Calculated properties

formula  symmetry  system  method  remark  lowest-formation-energy charge state at midgap [e]  formation energy at the VBM for charge state +3 [eV]
trigonal Te  P3121  interstitial P, with the pure elements as reservoirs  DFT-HSE06  an unsure finite-size correction; a lower state may be missing; not checked against measurements  1  1.97